Compound & Space group & Case & Method & Remark & A$_{iso}$(⁸⁹Y) [MHz] & Anisotropic ⁸⁹Y hyperfine parameter b (A∥ = a + 2b) [MHz] \\
\hline
cubic Y$_{2}$O$_{3}$ & Ia$\bar{3}$, #206 & H$_{\mathrm{i}}$-Si$_{\mathrm{Y}}$ complex, charge +1, spin 1/2, on the Y site with 6 O at a mean 2.28 Å, about C1 symmetry, nucleus: Y with 6 O at 2.22 to 2.34 Å, 3.57 Å from the atom with the most spin & HSE & this charge is never the stable one; the isotropic part lacks core polarization & -7.88 & -0.63 \\